Task: estimate the LC-ωPBE-D3(BJ)/SMD//B3LYP-D4 result for the reaction of HF(aq) with the low-k SiOCH model cluster Si(CH₃)₂(OH)-OH that cleaves the Si–O bond (3 further explicit waters, etchant at 1 mol/L, associative path) (remark: this method missed its lab check; in ωB97M-V/SMD it lies below a neighboring minimum, so is no barrier from that side).
Answer: Gibbs energy change from the separated reactants to transition state 2 (Si–O bond scission accompanied by 2 hydrogen transfers) at 25 °C 79.7 kJ mol⁻¹